When a Zn atom (bonded to 2 O of the surface) of the adsorbed product of the step O-H* + O-ZnEt* → (O)2Zn* + C2H6 (earlier: ZnEt2 binds at O-H and loses Et as C2H6) on hydroxylated monoclinic HfO2(-111), with 2.3 terminal OH and 2.3 bridging OH per nm² (coverage 0.76 per nm²) is calculated with r²SCAN ΔSCF on r²SCAN+rVV10 geometries (remark: its lab check passed, but had no case like this; its calibration, in a metal, may not carry over; the product may have lower forms), the core-level Zn 2p3/2 binding energy (from the vacuum level of the adsorbate-free surface, calibrated to one measured line) is 1027.99 eV. We ran r²SCAN ΔSCF on r²SCAN+rVV10 geometries on a C atom (in C3H8N; bonded to 3 H and C) of reacted Hf(NEtMe)4 (split into C9H24HfN3 (on Mo and O) and C3H8N (on Mo)) on half-monolayer (2×1) phase of O in triply coordinated sites on Mo(110) (coverage 0.55 per nm²) (remark: its lab check passed, but had no case like this; other products may be lower) and found that its core-level C 1s binding energy (from the Fermi level, calibrated to one measured line) is 284.71 eV. When initially unpassivated niobium (110) surface with iodine adsorbed to an areal density of 13.0 atoms/nm² (0.92 nm² cell) is calculated with r²SCAN+rVV10 (remark: a rebuilt layer, which a real surface needn't reach; this method missed its lab check on level shifts), the work function is 4.92 eV and the change in work function from the unmodified surface is 0.23 eV. When the reaction HCl* → Cl* + H* on Ru(0001) precovered with 6.9 Cl per nm² (1.02 nm² cell) is calculated with harmonic transition-state theory on optB88-vdW//rev-vdW-DF2 (remark: the same calculation in rev-vdW-DF2 missed its lab check on clean surfaces' barriers; the saddle is mainly another motion than the bond's breaking), the log10 of the backward rate constant in s⁻¹ (300 °C, per site at unit coverages) is 6.0. When an O atom (bonded to 2 In and 2 Zn; 3.95 Å from the defect) at interstitial H (charge -1; as H on metal; nearest metals Zn at 1.6 Å, In at 2.0 Å, In at 2.7 Å, Zn at 2.7 Å and Zn at 2.8 Å) in amorphous ternary oxide containing indium and zinc in a mole ratio of 1 to 1 is calculated with HSE06 on r²SCAN geometries (remark: such values missed their lab check; a learned potential made the glass; usually not the lowest form at this charge; includes a lasting rearrangement of the glass), the quadrupole coupling C_Q of ¹⁷O is 2.56 MHz. When a Sc-on-Al substitution next to a N self-interstitial in 2H-aluminum nitride (charge +1, spin 1, about Cs symmetry, nucleus: Al with 4 N at 1.83 to 1.86 Å, 1.83 Å from the atom with the most spin) is calculated with PBEsol on HSE06 geometries, the quadrupole coupling eQVzz/h of ²⁷Al is 10.4 MHz and the net spin on the atom (in its Voronoi cell) is 0.033 electrons. When the recoil ejection of O from the surface of bare anatase TiO2(001) (kick along the outward normal to the O atom, which has 2 O-Ti bonds to the surface and lies 0.01 Å below the highest atom, 1.28 nm² cell at 0 K, one trajectory after a recoil of 10.17 eV) is calculated with r²SCAN molecular dynamics, the magnetic moment within the O's atomic spheres (at 59.25 fs) is 1.28 μB and the magnetic moment within the O's atomic spheres (at 73.99 fs) is 1.35 μB. We ran LAK with a full core hole on r²SCAN geometries on an O atom (neighbours Ga at 1.80 Å (which has 4 O), Zn at 1.95 Å (4 O), In at 2.13 Å (5 O)) in InGaZnO4 (amorphous, low density, 4.75 g/cm³) (defect-free, quenched sample 7, 1 eV broadening, energy scale calibrated to ZnO's measured peak) (remark: such values missed their lab check; a learned potential made the glass) and found that its onset of the O K-edge absorption (where the cross-section reaches 0.25 Mb) is 531.80 eV, its centroid of the O K-edge absorption (over 528 to 548 eV) is 538.44 eV, its peak energy of the O K-edge absorption (1st of 2 peaks) is 534.0 eV and its peak energy of the O K-edge absorption (2nd of 2 peaks) is 541.9 eV. We ran a mean-field microkinetic model on optB88-vdW//rev-vdW-DF2 (worse than guessing on published processes) on thermal ALD of CoSi2 on Si-terminated CoSi2(111) using Co(iPr-amd)2, SiH4 and H2 dosed in that order (doses: 10 Pa for 2 s then 100 Pa for 10 s then 100 Pa for 10 s, with 5 s purges, iPr-amd: N,N'-diisopropylacetamidinate) (remark: this model missed its lab check; growth from the precursor alone may be false; the precursor already loosens a ligand as it lands; the model has no sink for the precursor's carbon, so any that stays limits growth; saturation is unsure, as dense layers rebuild the surface; unlimited, CVD-like growth from an endless supply of gas, with solid C favoured; not yet steady) and found that its net Co growth per cycle (300 °C) is 1.2 atoms/nm² and its net Si growth per cycle (300 °C) is 2.5 atoms/nm². We ran ωB97X-D3(BJ) on HI oxidative addition at Rh(Me-amd)(CO) forming RhH(Me-amd)I(CO) in the gas phase (Me-amd: N,N'-dimethylacetamidinate) and found that its I-H distance (broken bond, in the product) is 3.10 Å, its I-H Mayer bond order (broken bond, in the product) is 0.02, its Rh-I distance (new bond in the product) is 2.58 Å, its Rh-I Mayer bond order (new bond in the product) is 0.91, its Rh-H distance (new bond in the product) is 1.49 Å and its Rh-H Mayer bond order (new bond in the product) is 0.94. We ran rev-vdW-DF2 on the band of the C-H stretch of CH2 bonded to two C (the higher in wavenumber of 2 such; one mode per cell) at the reacting site after the step Ru(chd)(CO)3 → Ru(chd)(CO)2* + CO (chd = 1,3-cyclohexadiene) on (101) surface of α-cristobalite SiO2 with 4.9 Q³ silanols/nm² (1.6 nm² cell) (remark: such values missed their lab check in r2SCAN+rVV10; the product may have lower forms) and found that its harmonic wavenumber is 2962 cm-1. We ran RPBE on r²SCAN geometries on V impurity in orthorhombic titanium monosilicide (space group Pnma) (rich limits set by the pure elements or spontaneous vacancies, ignoring other compounds) (remark: not checked against measurements) and found that its equilibrium activation energy of diffusion as an interstitial, from its most stable site (Ti-rich) is 4.04 eV and its equilibrium activation energy of diffusion as an interstitial, from its most stable site (Si-rich) is 5.51 eV.